Q: What does r²SCAN give for diffusion of the Si vacancy along the coincidence interface of tetragonal MoSi2(110) with N-terminated TiN(111) (matched at 4:9 surface cells, rotated by 0.1°, TiN strained by 0.9% and 0.6%) (remark: this method missed its lab check; an idealized interface)?
A: The migration barrier in the easiest direction minus the bulk's, plus the segregation energy is -0.63 eV.